{"formula": "NiVO4", "sg": "C2/m", "xc": "r2SCAN+U", "mean Ni Bader volume [Å^3]": 7.5, "mean V Bader volume [Å^3]": 6.7, "mean O Bader volume [Å^3]": 12.9}
{"formula": "rhombohedral Sr3YPd8", "sg": "R3m, #160", "xc": "DFT (r2SCAN)", "mean Sr Bader volume [Å^3]": 17.6, "mean Y Bader volume [Å^3]": 16.4, "mean Pd Bader volume [Å^3]": 21.1}
{"formula": "CoRuAlGe", "sg": "F-43m", "xc": "DFT (r2SCAN)", "mean Co Bader volume [Å^3]": 13.0, "mean Ru Bader volume [Å^3]": 19.2, "mean Al Bader volume [Å^3]": 4.9, "mean Ge Bader volume [Å^3]": 12.8}
{"formula": "rhombohedral MgMn4O8", "sg": "R-3m, #166", "xc": "r2SCAN+U", "mean Mg Bader volume [Å^3]": 4.7, "mean Mn Bader volume [Å^3]": 7.5, "mean O Bader volume [Å^3]": 13.9}